DFT results

Within r²SCAN, triclinic ordered MgBr0.5Cl1.5 (P-1, triclinic) (remark: doubtful: it includes the strain energy of another functional's geometry) is found to have a formation energy of -2.1 eV/atom. hexagonal TaP (P-6m2, hexagonal) was studied in revPBE, where its formation energy equals -0.9 eV/atom.